With binary-encounter-Bethe (BEB) theory on Hartree-Fock orbitals with an ωB97M-V threshold, we obtain for gaseous Rh(PF3) (name: (trifluorophosphine)rhodium) (remark: not checked against measurements; Hartree-Fock's electronic state may differ from DFT's) a maximum total electron ionization cross section σ_max of 11.0 Å² and an electron energy at which the ionization cross section peaks of 95 eV. With optB88-vdW//rev-vdW-DF2, we obtain for the reaction CNC(CH3)NC* + O* → CNC(CH2)NC* + OH* on Ru(0001) (remark: not checked against measurements) a ΔE of reaction with adsorbates at infinite separation of 0.94 eV. Calculations on a Pca2_1 HfO2 (001) slab in vacuum (6 cation layers) (polar axis c, with 2 × (OH⁻ added on the positive face and H⁺ added on the negative face) per 26 Å² cell, faces named by its polarization as cut) with r2SCAN+rVV10 (remark: not checked against measurements; the film left that phase as it relaxed, and what it became depends on the search) yield a surface excess energy per unit area relative to the parent crystal and gaseous H2O at 0 K, averaged over both sides of 0.489 J/m² and an energy above the monoclinic bulk (space group P21/c), with H2O referenced to the free molecule at 0 K of 178.0 meV per cation. Calculations on Ni at a substitutional site in cubic diamond (C) (most stable configuration of each charge state) with HSE (remark: the spin is unsure) yield a (+1/0) level relative to the valence band maximum of 1.39 eV, a shift per unit pressure of the (+1/0) defect level measured from the valence band edge, ET − EV of 3 meV/GPa and a rate of change with pressure of EC − ET for the (+1/0) level of 2 meV/GPa. With r2SCAN+rVV10//rev-vdW-DF2, we obtain for the reaction of adsorbed RhCl(PF3)2 with adsorbed Al(CH3)2 to form adsorbed Al(CH3)2Cl and Rh(PF3)2 on Rh(211) (remark: the same calculation in rev-vdW-DF2 missed its lab check; a bond is so stretched that an adsorbate may be little more than its pieces; the barrier may be far too high, as the path may not begin at the reactant's lowest pose; only an estimate, as no saddle converged; the slab's lower magnetic state isn't used) a barrier height from the separately adsorbed reactants of 1.03 eV. Calculations on the reaction O-H* + MoCl5 → O-MoCl4* + HCl on model SiOCH: methylated a-SiO2, 2.8 Si-CH3 nm⁻², 1.4 OH nm⁻² (surface cell area 1.45 nm², p = 10 Pa) with transition-state theory on optB88-vdW//r2SCAN+rVV10 (remark: not checked against measurements; one patch of a glass that a learned potential made; the slab may have a lower form) yield a kB T² d ln k_des/dT for the gaseous product at 250 °C of 0.28 eV and a log10(k_des/s⁻¹) of the gaseous product at 250 °C of 11.3. With B2GP-PLYP-D3(BJ)//ωB97X-D3(BJ), we obtain for the gas-phase dissociation Hf(MeCp)2 → Hf(MeCp) + MeCp (remark: not checked against measurements; a ground state's spin is unsure; spin-contaminated) a BDE at 0 K of 4.73 eV. With ωB97X-D3(BJ), we obtain for the reactant complex of the gas-phase abstraction Al(C2H5)3 + OH → Al(CH3CH)(C2H5)2 + H2O (doublet) a ΔS with respect to the free reactants at 298 K and 1 bar of -124.4 J/(mol K), an Al–O distance for the extra bond between the two reactants of 1.73 angstrom, an Al–O Mayer BO (additional inter-reactant bond) of 1.17, a sum of Hirshfeld charges on the atoms of the first reactant of 0.27 e and an α minus β electron population on the first reactant's atoms of 0.97.